Within DFT-LDA, a sheet of TaMoO4 (space group Pm) (2 layers) is found to have a calculated bandgap of 0.0 eV.